Simulation summary

formula, symmetry, method, result
O6 Se2 V1, P4cc, r²SCAN+U, elastic stiffness constant C11 103 GPa; elastic stiffness constant C12 16.6 GPa; elastic stiffness constant C13 23.5 GPa; elastic stiffness constant C33 41.7 GPa; elastic stiffness constant C44 24.7 GPa; elastic stiffness constant C66 37.8 GPa
Cr1 Hf4 Zn3, P4/mmm, r²SCAN, electric field gradient Vzz at Cr 1.02 ×10²¹ V/m²; (Vxx − Vyy)/Vzz at the Cr site 0.00; absolute value of eQV_zz/h at the chromium nucleus 3.71 MHz; highest nuclear quadrupole resonance frequency of chromium 1.86 MHz
Y6PS5, C2/m, r²SCAN, elastic stiffness constant C46 31.2 GPa
LaFeCoP2, I-4m2, r²SCAN, occupied Co 3d band centre relative to EF -2.39 eV; occupation n_3p per P atom 3.6; occupied P 3p band centre relative to EF -4.56 eV
Mg4NiPt5, P4/mmm, r²SCAN, lightness (L*) 82; CIELAB a* 2; CIELAB b* 4; chroma C* 4
thallium selenite, C2/m, HSE06, calculated lowest direct bandgap 3.62 eV; calculated band gap with SOC 2.93 eV; calculated smallest direct gap including spin–orbit coupling (SOC) 3.47 eV
K2NaPO4, I-4, r²SCAN, "electron DOS effective mass 0.51 m₀; 300 K effective density of conduction-band states NC 9.1e+18 cm^-3; energy separation between the two lowest conduction bands 2.71 eV; effective hole mass 13 m₀; m*_DOS,h 21 m₀; VB effective density of states at 300 K 2.4e+21 cm^-3"
Bi1 Fr1 Na2, Pmmn, r²SCAN+rVV10 shifted to the HSE06 gap, calculated onset–gap separation (E_onset − E_gap) 0.31 eV; photon energy hν at the 10 per micron onset of direct absorption 1.71 eV; α at 589 nm (direct transitions only) 21 per μm; limiting efficiency of a 0.5-micrometre-thick solar cell based on the direct absorption spectrum 1.3 %